* triclinic BaCuO<sub>4</sub> (No. 2): AM05 (remark: doubtful: it includes the strain energy of another functional's geometry) formation enthalpy -1.12 eV/atom
* hexagonal Sc<sub>3</sub>ZnAl<sub>3</sub>Ge<sub>2</sub> (No. 189): PBEsol formation enthalpy -0.62 eV/atom
* LaY3Hf3 (Amm2): PBEsol formation enthalpy 0.14 eV/atom
* orthorhombic MnNi<sub>5</sub> (No. 65): MACE-MPA-0 (machine-learned potential) formation enthalpy -0.07 eV/atom
* monoclinic Ti<sub>2</sub>TaMo<sub>6</sub> (No. 12): vdW-DF2 (remark: doubtful: it includes the strain energy of another functional's geometry) formation enthalpy -0.03 eV/atom
* monoclinic V<sub>2</sub>CrS<sub>6</sub> (No. 12), sheet, 1 layer: r2SCAN (remark: doubtful: it includes the strain energy of another functional's geometry) formation enthalpy -0.93 eV/atom
* orthorhombic TaRhCu<sub>2</sub>Ni<sub>2</sub> (No. 44): r2SCAN formation enthalpy -0.20 eV/atom
* orthorhombic MgGa (No. 63): HSE06 (remark: doubtful: it includes the strain energy of another functional's geometry) formation enthalpy -0.16 eV/atom; vs measured: MgGa (I41/a): formation enthalpy -21.07 kJ/mol (derived from measured fusion and liquid mixing enthalpies, fusion and mixing calorimetry)
* triclinic Ga<sub>4</sub>Al<sub>2</sub>PBi<sub>2</sub>Sb<sub>3</sub> (No. 1): r2SCAN formation enthalpy -0.16 eV/atom
* monoclinic Ca<sub>5</sub>Au<sub>2</sub> (No. 15): PBEsol formation enthalpy -0.53 eV/atom
* monoclinic TaNb<sub>2</sub>WS<sub>2</sub>O<sub>6</sub> (No. 8): rev-vdW-DF2 formation enthalpy -2.04 eV/atom
* KAlSTe (I212121): PBEsol+D3(BJ) (remark: doubtful: it relaxed to a cell whose proportions differ from the given one's by over 8%) formation enthalpy -1.04 eV/atom
* AlSiTe (R-3m), sheet, 1 layer: r²SCAN+rVV10 formation enthalpy -0.26 eV/atom
* trigonal Sr<sub>5</sub>Ta<sub>4</sub>O<sub>15</sub> (No. 164): LDA (remark: doubtful: it includes the strain energy of another functional's geometry) formation enthalpy -3.62 eV/atom
* monoclinic NiTa<sub>2</sub>S<sub>6</sub> (No. 12), sheet, 1 layer: r²SCAN+D3(BJ) formation enthalpy -0.98 eV/atom
* monoclinic Ca<sub>2</sub>ScSbO<sub>6</sub> (No. 14): r2SCAN formation enthalpy -2.97 eV/atom
* tetragonal YNbO<sub>4</sub> (No. 88): SevenNet-l3i5 (machine-learned potential) formation enthalpy -3.09 eV/atom
* tetragonal La<sub>5</sub>CS<sub>4</sub> (No. 87): HSE06 (remark: doubtful: it includes the strain energy of another functional's geometry) formation enthalpy -1.94 eV/atom
* orthorhombic Ca<sub>4</sub>Pd<sub>4</sub>AsP<sub>3</sub> (No. 42): SOGGA (remark: doubtful: it includes the strain energy of another functional's geometry) formation enthalpy -0.98 eV/atom
* tetragonal Pd<sub>7</sub>BiTe<sub>2</sub> (No. 139): r²SCAN+SOC (remark: doubtful: it includes the strain energy of another functional's geometry) formation enthalpy -0.22 eV/atom
* Hf2Se (P63/mmc): PBEsol formation enthalpy -0.86 eV/atom
* Ag2SnTe3 (Fdd2): r2SCAN formation enthalpy -0.16 eV/atom
* orthorhombic Y<sub>4</sub>BSeS<sub>2</sub> (No. 65): HSE06 formation enthalpy -1.81 eV/atom
* tetragonal CuGaAl (No. 129): AM05 (remark: doubtful: it includes the strain energy of another functional's geometry) formation enthalpy -0.08 eV/atom
* PtCu3Al4 (Im-3m): HSE06 (remark: doubtful: it includes the strain energy of another functional's geometry) formation enthalpy -0.45 eV/atom
* InAl4P5 (Cm): r2SCAN formation enthalpy -0.67 eV/atom
* tetragonal InGa<sub>4</sub>As<sub>2</sub>Sb<sub>3</sub> (No. 119): r2SCAN formation enthalpy -0.27 eV/atom
* hexagonal GdPdSb (No. 186): PBEsol formation enthalpy -1.12 eV/atom
* monoclinic ScNiAl<sub>4</sub> (No. 11): BEEF-vdW (remark: doubtful: it includes the strain energy of another functional's geometry) formation enthalpy -0.50 eV/atom
* hexagonal Sr<sub>2</sub>NiCu (No. 194): r²SCAN+rVV10 formation enthalpy -0.02 eV/atom
* Hf3Ti5C2N4 (P1): r2SCAN formation enthalpy -1.41 eV/atom
* tetragonal TiRhPtAu (No. 119): r²SCAN+SOC (remark: doubtful: it includes the strain energy of another functional's geometry) formation enthalpy -0.65 eV/atom